formula; case; theory; remark; core-level Pt 4f7/2 binding energy (from the Fermi level, calibrated to one measured line) [eV]; core-level Pt 4f7/2 binding-energy shift (relative to the substrate's own line) [eV]
adsorbate-free Pt(111); "surface Pt atom (bonded to H and 9 Pt; level with the adsorbate-free surface's top heavy atom; one of 3 alike) beside reacted SiHCl3 (split into Cl3Si (on Pt) and H (on Pt)), adsorbed at a surface density of 0.94 × 10¹⁴ per cm²"; PBEsol ΔSCF on r2SCAN+rVV10 geometries; "its lab check passed, but had no case like this; other products may be lower"; 70.81; -0.25